Computed values

Calculations on a B-on-Si substitution in zinc blende Si0.5Ge0.5 (ordered alloy, ground-state structure in each charge state) with DFT-HSE06 (remark: the same atoms are lower as another defect; not checked against measurements) yield a formation enthalpy change ΔH_f of the defect (q = -1, E_F = E_VBM) at -1.5% hydrostatic volumetric strain of -144 meV, a formation enthalpy change ΔH_f of the defect (q = -1, E_F = E_VBM) at +1.5% hydrostatic volumetric strain of 137 meV, a formation energy at -2% (001) biaxial strain relative to the unstrained crystal, charge state -1, Fermi level at the valence band maximum of -348 meV, a formation energy at +2% (001) biaxial strain relative to the unstrained crystal, charge state -1, Fermi level at the valence band maximum of 60 meV, a ΔE_f (q = -1, E_F = E_VBM) at -1% strain under uniaxial stress along [110] of -130 meV and a ΔE_f (q = -1, E_F = E_VBM) at +1% strain under uniaxial stress along [110] of 16 meV.

Calculations on CH3CH2CH_ads → CH3CH2C_ads + H_ads on aluminum-terminated RuAl(100) with optB88-vdW//rev-vdW-DF2 (remark: the same calculation in rev-vdW-DF2 missed its lab check) yield an intrinsic activation energy of the surface step, from the adsorbed reactant of 1.52 eV.